Calculated properties

Crystal, Space group, Functional, Remark, Energy of the lowest non-ferromagnetic order relative to the ferromagnetic state [meV per magnetic atom]
FeTiSnO6, "P2/m, monoclinic", r²SCAN+U+rVV10, -, -104
Mn2TcO6, "P-31m, trigonal", r2SCAN, -, -88
Ba2TaO5, "P-1, triclinic", r2SCAN, the magnetic order is undecided, 0.0
Fe3O4, "P21/m, monoclinic", r²SCAN+U, -, -171
Cr2Au2C, "P-3m1, trigonal", r2SCAN, -, -229
MgMn7, "Im-3m, cubic", r2SCAN, -, -220
Mg3IrO6, "R-3, rhombohedral", r2SCAN, -, -60
Li6Ni2CuN3, "P-3m1, trigonal", r2SCAN, -, -23